Simulation summary

1. WMn2O7 [Cc]: r2SCAN+U+rVV10 mass density 6.79 g/cm3, energy above the lowest-energy combination of other phases 87 meV atom⁻¹
2. Fe7O11 [C2/c]: r2SCAN+U mass density 5.17 g/cm3, energy above the lowest-energy combination of other phases 53 meV atom⁻¹
3. Ni2Gd2O5 [Pnma]: r2SCAN+U mass density 7.45 g/cm3, energy above the lowest-energy combination of other phases 124 meV atom⁻¹
4. Cu5YS4 [P-31m]: r2SCAN+rVV10 mass density 5.35 g/cm3, energy above the lowest-energy combination of other phases 31 meV atom⁻¹, cohesive energy per atom 4.48 eV atom⁻¹
5. OsAlO4 [I41md]: r²SCAN mass density 7.87 g/cm3, energy above the lowest-energy combination of other phases -5 meV atom⁻¹, cohesive energy per atom 5.86 eV atom⁻¹
6. HfAg2SiO5 [Pnma]: r²SCAN mass density 7.33 g/cm3, energy above the lowest-energy combination of other phases 43 meV atom⁻¹, cohesive energy per atom 5.75 eV atom⁻¹
7. AgRu2Ge [P-1]: r²SCAN mass density 10.75 g/cm3, energy above the lowest-energy combination of other phases 97 meV atom⁻¹, cohesive energy per atom 4.87 eV atom⁻¹, electronic density of states at the Fermi level N(E_F) 0.42 per eV per atom
8. Zn3TeO6 [C2/c]: r²SCAN mass density 6.07 g/cm3, energy above the lowest-energy combination of other phases -48 meV atom⁻¹, cohesive energy per atom 3.85 eV atom⁻¹
9. Mn2KH6 [Fm-3m]: r²SCAN mass density 2.47 g/cm3, energy above the lowest-energy combination of other phases 105 meV atom⁻¹, cohesive energy per atom 2.40 eV atom⁻¹, electronic density of states at the Fermi level N(E_F) 0.07 per eV per atom
10. CuNi2Mo [P4/mmm]: r²SCAN mass density 9.65 g/cm3, energy above the lowest-energy combination of other phases 63 meV atom⁻¹, cohesive energy per atom 4.68 eV atom⁻¹, electronic density of states at the Fermi level N(E_F) 0.62 per eV per atom
11. Au4NiS3 [P63/mmc]: r2SCAN+rVV10 mass density 10.94 g/cm3, energy above the lowest-energy combination of other phases 215 meV atom⁻¹, cohesive energy per atom 3.65 eV atom⁻¹, electronic density of states at the Fermi level N(E_F) 0.58 per eV per atom
12. NbMg2N3 [Ccc2]: r²SCAN mass density 3.34 g/cm3, energy above the lowest-energy combination of other phases 209 meV atom⁻¹, cohesive energy per atom 5.07 eV atom⁻¹
13. Ti3CTe [Cmcm]: r2SCAN+rVV10 mass density 6.19 g/cm3, energy above the lowest-energy combination of other phases 20 meV atom⁻¹, cohesive energy per atom 5.79 eV atom⁻¹, electronic density of states at the Fermi level N(E_F) 0.55 per eV per atom
14. Ge3N4 [Cm]: r²SCAN mass density 4.43 g/cm3, energy above the lowest-energy combination of other phases 281 meV atom⁻¹, cohesive energy per atom 4.28 eV atom⁻¹; vs measured: Ge3N4 (hexagonal): density = 5.25 g/cm³ (powder, 298 K)
15. Hf3YN5 [P63/mmc]: r²SCAN mass density 9.66 g/cm3, energy above the lowest-energy combination of other phases 115 meV atom⁻¹, cohesive energy per atom 7.04 eV atom⁻¹
16. NbGaO3 [P-1]: r²SCAN mass density 5.12 g/cm3, energy above the lowest-energy combination of other phases 128 meV atom⁻¹, cohesive energy per atom 5.81 eV atom⁻¹
17. Al2SiO5 [C2/c]: r²SCAN mass density 3.99 g/cm3, energy above the lowest-energy combination of other phases 85 meV atom⁻¹, cohesive energy per atom 6.38 eV atom⁻¹; vs measured: Al2SiO5 (andalusite, Pnnm): density = 3.2 g/cm³ (approximate)
18. Mg5CBi2 [Cmc21]: r2SCAN+rVV10 mass density 5.22 g/cm3, energy above the lowest-energy combination of other phases 67 meV atom⁻¹, cohesive energy per atom 2.86 eV atom⁻¹
19. Be7Si2O11 [P21]: r²SCAN mass density 3.03 g/cm3, energy above the lowest-energy combination of other phases 69 meV atom⁻¹, cohesive energy per atom 6.27 eV atom⁻¹
20. HfPtGe [Pnma]: r²SCAN mass density 14.71 g/cm3, energy above the lowest-energy combination of other phases 108 meV atom⁻¹, cohesive energy per atom 6.27 eV atom⁻¹, electronic density of states at the Fermi level N(E_F) 0.05 per eV per atom
21. NbTi3P5 [P3m1]: r2SCAN+rVV10 mass density 4.57 g/cm3, cohesive energy per atom 5.43 eV atom⁻¹, electronic density of states at the Fermi level N(E_F) 0.666 per eV per atom
22. TaAg2SbO6 [Pmn21]: r2SCAN+rVV10 mass density 7.48 g/cm3, energy above the lowest-energy combination of other phases 29 meV atom⁻¹, cohesive energy per atom 5.16 eV atom⁻¹
23. Sr3O2 [P-1]: r²SCAN mass density 4.00 g/cm3, energy above the lowest-energy combination of other phases 39 meV atom⁻¹, cohesive energy per atom 4.55 eV atom⁻¹, electronic density of states at the Fermi level N(E_F) 0.17 per eV per atom
24. Ni4ScSi3 [Amm2]: r²SCAN mass density 6.07 g/cm3, energy above the lowest-energy combination of other phases 45 meV atom⁻¹, cohesive energy per atom 5.25 eV atom⁻¹, electronic density of states at the Fermi level N(E_F) 0.51 per eV per atom
25. In2Pt5Ba [I4/mmm]: r²SCAN mass density 14.68 g/cm3, energy above the lowest-energy combination of other phases 305 meV atom⁻¹, cohesive energy per atom 4.79 eV atom⁻¹, electronic density of states at the Fermi level N(E_F) 0.27 per eV per atom
26. TaMgSbO6 [P42nm]: r2SCAN+rVV10 mass density 6.92 g/cm3, energy above the lowest-energy combination of other phases 16 meV atom⁻¹, cohesive energy per atom 5.93 eV atom⁻¹
27. TaO2 [P21/c]: r²SCAN mass density 10.11 g/cm3, cohesive energy per atom 7.40 eV atom⁻¹; vs measured: TaO2 (tetragonal, P42/mnm): density = 10 g/cm³ (298 K)
28. Sc3O4 [P-3m1]: r²SCAN mass density 3.71 g/cm3, energy above the lowest-energy combination of other phases 135 meV atom⁻¹, cohesive energy per atom 6.89 eV atom⁻¹, electronic density of states at the Fermi level N(E_F) 0.30 per eV per atom
29. ZrScYO5 [P21/c]: r²SCAN mass density 5.05 g/cm3, cohesive energy per atom 7.32 eV atom⁻¹
30. Zn3O2S [P42/mnm]: r2SCAN+rVV10 mass density 4.96 g/cm3, energy above the lowest-energy combination of other phases 86 meV atom⁻¹, cohesive energy per atom 3.65 eV atom⁻¹
31. PtRh2Se5 [C2/m]: r2SCAN+rVV10 mass density 8.46 g/cm3, energy above the lowest-energy combination of other phases 53 meV atom⁻¹, cohesive energy per atom 4.35 eV atom⁻¹, electronic density of states at the Fermi level N(E_F) 0.30 per eV per atom
32. AlWNi2 [Fm-3m]: r²SCAN mass density 10.82 g/cm3, energy above the lowest-energy combination of other phases 249 meV atom⁻¹, cohesive energy per atom 5.35 eV atom⁻¹, electronic density of states at the Fermi level N(E_F) 0.59 per eV per atom